Computed values

At the r²SCAN+rVV10 level, CsCuAm2S4 (Cmcm, orthorhombic) shows a N(EF) with SOC of 0.80 per eV per atom.

According to DFT (r2SCAN), Zr2Rh5Sn (Pbam, orthorhombic) has a N(EF) with SOC of 0.44 per eV per atom.

According to DFT (r2SCAN), InGa2Sn (Cmcm, orthorhombic) has a N(EF) with SOC of 0.40 per eV per atom.

At the DFT (r2SCAN) level, Ta2Rh5Al (Pbam) shows a N(EF) with SOC of 0.13 per eV per atom and an E_coh (SOC) of 6.41 eV atom⁻¹.

According to r²SCAN+U, CaAc3Mn4O12 (Amm2) has a N(EF) with SOC of 0.08 per eV per atom.

At the DFT (r2SCAN) level, BaPdZnSn2 (P4/nmm) shows a N(EF) with SOC of 0.41 per eV per atom.

According to DFT (r2SCAN), PtAg3 (P4/mmm, tetragonal) has a N(EF) with SOC of 0.37 per eV per atom.

According to DFT (r2SCAN), TiTa14Cr (Cmmm, orthorhombic) has a N(EF) with SOC of 1.15 per eV per atom and an E_coh (SOC) of 7.04 eV atom⁻¹.